Calculated properties

We ran r²SCAN on HSE06 geometries on the (Ti_Hf–Y_Hf) defect complex in m-HfO2 (charge 0, spin 1/2, about C1 symmetry, nucleus: O with 3 Hf at 2.05 to 2.13 Å, 2.72 Å from the atom with the most spin) (remark: a lower, rearranged state exists; in a test radical the isotropic part was over 25% off the all-electron value) and found that its isotropic ¹⁷O hyperfine coupling a is -5.62 MHz and its axial ¹⁷O hyperfine coupling b (A∥ = a + 2b) is -5.61 MHz.